DFT results

clean Si(001)-2×1 at an in-plane strain of +1.5%, reaction Si2H6(g) → SiH3* + SiH3* (dissociative adsorption; the two halves go to the two atoms of one dimer) at whichever two nearby dimer atoms give the lowest path (bare Si and bare Si), 2.44 nm² supercell by transition-state theory on r²SCAN+rVV10 (remark: this method missed its lab check on barriers; a lower path may exist) -> log10 of the reaction rate per free site in s⁻¹ from the gas at 1 Torr and 400 °C 1.2, log10 of the reaction rate per free site in s⁻¹ from the gas at 1 Torr and 600 °C 1.4, log10 of the reaction rate per free site in s⁻¹ from the gas at 1 Torr and 800 °C 1.6, log10 of the reaction rate per free site in s⁻¹ from the gas at 1 Torr and 1000 °C 1.7, log k (base 10, s⁻¹) referenced to the adsorbed state, T = 400 °C 8.3, log k (base 10, s⁻¹) referenced to the adsorbed state, T = 600 °C 9.3
Si<sub>0.5</sub>Ge<sub>0.5</sub>(100)-(2×1) with one F per dimer atom, etch step F2(g) → F (on a further Ge) + F (on its neighbour Ge and a further Ge), with the surface's Ge-Ge parted (the first reaction of F2 near the Si-Ge back bond of (*Ge)(*Si)SiF2; once the site has reacted with 1 F2), initial bond lengths of one Si at the site: Si–F 1.59 and 1.59 Å, Si–Si 2.34 Å, Si–Ge 2.38 Å, 1.22 nm² surface cell by transition-state theory on r²SCAN+rVV10 (remark: this method missed its lab check on barriers; another bond may react more easily; one random arrangement of the alloy; the saddle may be that of another motion) -> log10 of the reaction rate per free site (s⁻¹) from the gas at 1 Torr and 250 °C 4.6, log10 of the reaction rate per free site (s⁻¹) from the gas at 1 Torr and 600 °C 4.2, common logarithm of the elementary-step rate constant in s⁻¹ at 25 °C, referenced to the adsorbed state 11.9
alpha-cristobalite SiO<sub>2</sub> (101) surface, single silanol coverage 4.9 /nm², reaction O-MoCl4* + H2S → O-MoCl3(SH)* + HCl (co-reactant's ligand exchange; following O-H* + MoCl5 → O-MoCl4* + HCl; the grafted Mo is bonded to one O of the surface), 1.63 nm² supercell by transition-state theory on HSE06-D3(BJ)//r²SCAN+rVV10 (remark: r2SCAN+rVV10 missed its lab check on barriers; the products lie above the transition state) -> log10 of the reaction rate per free site in s⁻¹ from the gas at 1 Torr and 100 °C 1.6, log10 of the reaction rate per free site in s⁻¹ from the gas at 1 Torr and 200 °C 1.6, log10 of the reaction rate per free site in s⁻¹ from the gas at 1 Torr and 300 °C 1.6, log10 of the reaction rate per free site in s⁻¹ from the gas at 1 Torr and 400 °C 1.6, log k (base 10, s⁻¹) referenced to the adsorbed state, T = 100 °C 4.3, log k (base 10, s⁻¹) referenced to the adsorbed state, T = 200 °C 6.1